First-principles data

| Compound | Space group | Case | Theory | Remark | Top optical phonon [cm⁻¹] |
|---|---|---|---|---|---|
| Ca2ScSe3 | Immm | - | HSE06 | without LO-TO splitting | 237 |
| BaSrZnGa | R3m | - | PBEsol | without LO-TO splitting | 175 |
| 3R-YCuO2 | - | applied [11-20]–[1-100] shear of +1.5% | PBEsol | without LO-TO splitting | 674 |
| ScSnTe | P4/nmm | - | SevenNet-0 (machine-learned potential) | without LO-TO splitting | 191 |